DFT results

crystal & symmetry & functional & distance to the next valence band [eV] \\
\hline
Ca6N3H2Br & P-3m1 & DFT (r2SCAN) & 0.00 \\
K$_2$NaH$_2$IO$_6$·4H$_2$O & P-1 & r2SCAN+rVV10 & 0.00 \\
CsWO2F3 & Imma & DFT (r2SCAN) & 0.11 \\
TiGeO$_3$ & I4/m & r2SCAN+U+rVV10 & 0.65 \\
α-Zr$_2$N$_2$S & - & DFT (r2SCAN) & 0.91 \\
RbSeO$_2$Cl & P2$_1$/m & DFT (r2SCAN) & 0.00 \\
Sc2O2Se & I4/mmm & DFT (r2SCAN) & 1.15 \\
YCuSnSe3 & P21/m & DFT (r2SCAN) & 0.10 \\
SrMg$_5$Bi$_4$ & P-3m1 & r2SCAN+rVV10 & 0.07 \\
α-BeCl2 & Ibam & r2SCAN+rVV10 & 0.35 \\
NaTh2P3 & Immm & r2SCAN+rVV10 & 0.04 \\
Ba3Nb6Si4O26 & P-62m & DFT (r2SCAN) & 0.00 \\
Rb3Ca2PbF9 & P-3m1 & DFT (r2SCAN) & 1.86 \\
double perovskite Sr$_2$InSbO$_6$ & - & DFT (r2SCAN) & 0.00 \\
LiPbBrF$_2$ & Cmcm & DFT (r2SCAN) & 0.00 \\
Sr$_2$AuP & Fm-3m & r2SCAN+rVV10 & 0.97 \\